Compound	Symmetry	Functional	Electron effective mass [mₑ]
Sc2GaAlO6	Cm	DFT-PBE	0.46
HfZr3S8	Amm2	DFT-PBE	0.19